Computed values

- Hf2Se4BrCl3 (space group #1): rVV10 bulk modulus 28 GPa
- ZnIn2GeO6 (space group #148): PET-OMat-S+D3(BJ) (machine-learned potential) bulk modulus 138 GPa
- MgHgZn2Te4 (space group #121): SevenNet-0 (machine-learned potential) bulk modulus 39 GPa
- LaZnGe (space group #129): PET-OMAD-S (machine-learned potential) bulk modulus 63 GPa